Simulation summary

## amorphous In-Zn oxide (In:Zn = 1:5), O atom (bonded to 4 Zn; 2.92 Å from the defect) at an O vacancy holding two H (charge +2; as one H on metal and a hydroxyl; the missing O was bonded to 4 Zn; nearest metals Zn at 1.9 Å, Zn at 2.0 Å, Zn at 2.2 Å, Zn at 2.4 Å and Zn at 2.7 Å)
HSE06 on r²SCAN geometries results
remark: such values missed their lab check; a learned potential made the glass
¹⁷O C_Q: 2.65 MHz

## single Sc dopant replacing a host atom 1.2 Å under the Cu(110) surface
BEEF-vdW on rescaled rev-vdW-DF2 geometries results
remark: the same calculation in rev-vdW-DF2 missed its lab check on pure metals
E_sub (Sc replacing Cu, solid Sc and Cu as references): -0.42 eV
E_seg (vs. equivalent site 3.7 Å deep, negative when this site is preferred): -0.23 eV

## the reaction SiCl4* → SiCl3* + Cl* on Ni/Si-terminated NiSi(111) precovered with 7.8 Ni per nm², 1.16 nm² cell
harmonic transition-state theory on rev-vdW-DF2 results
remark: this method missed its lab check on clean surfaces' barriers; DFT didn't follow the whole path; may be too fast, as any rise to the separated fragments isn't counted
log10(kf/s⁻¹) at 200 °C: 11.3
log10(kf/s⁻¹) at 300 °C: 11.5
log10(kf/s⁻¹) at 400 °C: 11.6
log10 of the reactive sticking probability at 300 °C: 0.0

## amorphous InGaZnO_x (In/Ga/Zn molar ratio 5/1/6), O atom (bonded to 3 In and 1 Zn; 2.98 Å from the defect) at an O vacancy with one H 3.3 Å away (charge -1; as H on metal; the missing O was bonded to 2 In and 2 Zn; the metals nearest to the vacant site are In at 1.6 Å, Zn at 1.8 Å, Zn at 2.0 Å, Zn at 2.3 Å and Zn at 3.6 Å)
LAK on r²SCAN geometries results
remark: such values missed their lab check; a learned potential made the glass; it may ionize in a larger cell; metals trap two of the electrons, and in HSE06 such forms are almost never as stable as charge +1
¹⁷O C_Q: 2.48 MHz

## rock salt Al0.75Sc0.25N with Ca on 2.08% of the cation sites and Si on 2.08% of the cation sites, stress-free, one quasi-random Al34Sc12SiCaN48 cell
HSE06 on r²SCAN+rVV10 geometries results
remark: not checked against measurements
ΔE_VBM with respect to the wurtzite phase (aligned at anion sites): 1.11 eV
ΔCBM vs. wurtzite, anion alignment: -0.82 eV

## phosphosilicate glass with one P to eight Si (modelled as Si32P4O74), reaction P-O + HBr → P-Br + H-O of one molecule with one P-O bond, at one 1.58 Å bond picked for a low transition state and for a low product, with the attacked P bonded to 4 O, and the leaving O to 1 P and 1 Si at an angle of 143° to the bond
r²SCAN+rVV10 results
remark: not checked against measurements; the glass is a bond-switching model
insertion energy of the intact molecule from the gas phase to a site beside the bond in the empty glass: 0.09 eV

## HfZrO4 (Pc), Al on Hf's site next to La on Hf's site, polar orthorhombic phase, Hf and Zr in alternate (001) planes, charge -1, spin 1/2, about C1 symmetry, nucleus: Zr with 7 O at 2.06 to 2.29 Å, 3.55 Å from the atom with the most spin
DD-PBE0 on HSE06 geometries results
remark: this charge is never the stable one; the isotropic part lacks core polarization
Zr-91 spin-dipolar hyperfine constant A_dip (A∥ = A_iso + 2A_dip): -0.46 MHz

## CHF3 adsorbed on the clean In0.5Ga0.5As(110) surface, molecular adsorbate, areal density 0.69 nm⁻²
r²SCAN+rVV10 results
remark: the alloy is an ordered stand-in
sum of the net atomic Bader charges over the adsorbate: -0.04 e
vacuum level shift ΔE_vac due to adsorption: 0.01 eV